DFT results

- N4 Ti4 Zr1 [I4/m], -1.5% biaxial strain in the (001) plane: r²SCAN V/N 11 Å³/atom
- Sr2Hg4AlInSi2 [C2]: rMS-RPBEl V/N 24 Å³/atom
- MgCdTe2 [P4/mmm]: r²SCAN V/N 27 Å³/atom
- In1 Lu1 O2 Y1 [I4mm]: HSE06 V/N 20 Å³/atom
- Ag2 Zn1 [Fmmm]: optB88-vdW V/N 17 Å³/atom
- C6 Ti5 W1 [P-6m2]: r²SCAN V/N 11 Å³/atom
- Ca3 Ga1 O1 [Pm-3m]: PBEsol V/N 21 Å³/atom
- cubic Li3Bi: LDA V/N 18 Å³/atom
- ordered Ge0.5Si2Sn0.5C2 [I-4], +1.5% uniaxial strain along [001]: r²SCAN V/N 13 Å³/atom
- C1 Hf4 [Pm-3m]: r²SCAN V/N 19 Å³/atom
- C1 Ga2 N1 Sc4 [P-3m1]: PET-MAD-S 1.6 (machine-learned potential) V/N 16 Å³/atom
- CoAuAg2 [R3m]: HSE06 V/N 17 Å³/atom
- Na2HfBr6 [C2/m]: PET-MAD-S 1.6 (machine-learned potential) V/N 31 Å³/atom
- La2 Mg1 [I4/mmm]: LDA V/N 30 Å³/atom
- In1 Se1 [R-3m]: rVV10 V/N 31 Å³/atom
- Ca1 Sn3 Te4 [Pm-3m]: r²SCAN V/N 33 Å³/atom